First-principles data

Formula  Symmetry  Theory  Frequency of the highest optical mode at Γ in the computed cell [1/cm]
Cs2TlTaSe4  I-42m  GGA-PBEsol  273.5